Calculated properties

Cd on Ge's site in diamond-cubic Ge (Fd-3m) (at the measured lattice, charge -1, spin 1/2, about Cs symmetry, nucleus: Ge with 4 Ge at 2.45 Å, 3.93 Å from the atom with the most spin, mean of 2 alike) was studied in PBEsol on HSE06 geometries (remark: probably depends on the cell's size; sensitive to the k-mesh; the isotropic part lacks core polarization), where its isotropic component of the germanium-73 hyperfine tensor equals -3.66 MHz and its uniaxial part (A∥ − A_iso)/2 of the Ge-73 hyperfine tensor equals -1.66 MHz.